DFT results

Compound & Space group & Theory & net magnetic moment μ [μB per atom] \\
\hline
B2 Ba1 O6 Th1 & No. 148 & r²SCAN & 0.00 \\